amorphous In-Ga-Zn oxide (In:Ga:Zn = 1:3:2), O atom (bonded to 2 In, 1 Ga and 1 Zn; 3.76 Å from the defect) at interstitial H (charge -1; as a hydroxyl; nearest metals Zn at 2.4 Å, In at 2.7 Å, In at 2.8 Å, Ga at 2.8 Å and Ga at 3.0 Å) by LAK on r²SCAN geometries (remark: such values missed their lab check; a learned potential made the glass; it may ionize in a larger cell; metals trap two of the electrons, and in HSE06 such forms are almost never as stable as charge +1; the sign means little, as η is near 1) -> oxygen-17 quadrupolar coupling C_Q -2.86 MHz
GaN, H_i–V_Ga center, charge 0, spin 1, about Cs symmetry, nucleus: Ga with 4 N at 1.93 to 1.94 Å, 1.94 Å from the atom with the most spin, mean of 2 alike by HSE06 (remark: the isotropic part lacks core polarization) -> gallium-69 hyperfine parameter along the principal axis of weakest coupling -44.3 MHz, middle principal value of A(⁶⁹Ga) by magnitude -49.2 MHz, ⁶⁹Ga principal hyperfine coupling constant (largest in magnitude) -50.5 MHz